{"formula": "Mg6S4SeTe", "sg": "P3m1", "xc": "PBEsol+D3(BJ)", "remark": "doubtful: it includes the strain energy of another functional's geometry", "E_f [eV/atom]": -1.3}
{"formula": "NdFeB3C", "sg": "Pbam", "xc": "PBE", "E_f [eV/atom]": -0.3}
{"formula": "Li4NBr", "sg": "P-43m", "xc": "revPBE", "E_f [eV/atom]": -0.5}
{"formula": "α-GeS", "xc": "rVV10", "E_f [eV/atom]": -0.4, "lab value": "formation enthalpy = -69 kJ/mol, or -0.358 eV/atom (orthorhombic)"}
{"formula": "ordered ZrSe0.75S1.25", "sg": "Cm", "xc": "PBE+D3(BJ)", "E_f [eV/atom]": -1.5}
{"formula": "ordered SnS0.5Se0.5", "sg": "Pmn2_1", "xc": "PBE", "remark": "doubtful: it includes the strain energy of another functional's geometry", "E_f [eV/atom]": -0.4}
{"formula": "Ta3Mo3C2N", "sg": "P3", "xc": "LDA", "remark": "doubtful: it includes the strain energy of another functional's geometry", "E_f [eV/atom]": -0.6}
{"formula": "GaBP2", "sg": "P3m1", "xc": "PET-OMat-S (machine-learned potential)", "E_f [eV/atom]": -0.1}
{"formula": "La2ScNbO7", "sg": "Ama2", "xc": "PBE", "remark": "doubtful: it includes the strain energy of another functional's geometry", "E_f [eV/atom]": -3.2}
{"formula": "Hf3GeO8", "sg": "Cm", "xc": "SevenNet-0 (machine-learned potential)", "E_f [eV/atom]": -3.1}
{"formula": "CuSnO2", "sg": "P4/nmm", "xc": "LDA", "E_f [eV/atom]": -1.1}
{"formula": "NaOH", "sg": "R3m", "xc": "PBEsol", "E_f [eV/atom]": -1.3, "lab value": "NaOH (rhombic, Cmcm): formation enthalpy = -425 kJ/mol (298 K)"}
{"formula": "CuAsCl4", "sg": "C2/m", "xc": "PET-OMAD-S+D3(BJ) (machine-learned potential)", "E_f [eV/atom]": -0.6}
{"formula": "NaAlS2", "sg": "I4_1/amd", "xc": "PBE+D3", "E_f [eV/atom]": -1.2}
{"formula": "Bi4Sb2S9", "case": "two-dimensional crystal", "xc": "PBE", "E_f [eV/atom]": -0.3}
{"formula": "ordered PbZr0.5Ti0.5O3", "sg": "Pmm2", "xc": "vdW-DF-cx", "E_f [eV/atom]": -2.6}
{"formula": "ordered CuIn0.75Ga0.25O2", "sg": "P-3m1", "xc": "PBEsol", "E_f [eV/atom]": -1.2}
{"formula": "ordered Ta0.25Nb0.75As0.5Sb0.5", "sg": "Pmm2", "xc": "rSCAN", "remark": "doubtful: it includes the strain energy of another functional's geometry", "E_f [eV/atom]": -0.4}
{"formula": "Al3B5As8", "sg": "Pm", "xc": "LDA", "remark": "doubtful: it includes the strain energy of another functional's geometry", "E_f [eV/atom]": 0.2}
{"formula": "Zn3GeTe", "sg": "Pmmm", "xc": "PBE", "remark": "doubtful: it includes the strain energy of another functional's geometry", "E_f [eV/atom]": 0.2}
{"formula": "PdPtSi", "sg": "P-62m", "xc": "PBE", "remark": "doubtful: it includes the strain energy of another functional's geometry", "E_f [eV/atom]": -0.7}
{"formula": "WMo2VS8", "sg": "P3m1", "xc": "PBE+D3(BJ)", "E_f [eV/atom]": -1.0}
{"formula": "K4SnP2", "sg": "R-3m", "xc": "PBEsol", "E_f [eV/atom]": -0.1}
{"formula": "AlIn2P2As", "sg": "I-4m2", "xc": "PBE", "E_f [eV/atom]": -0.4}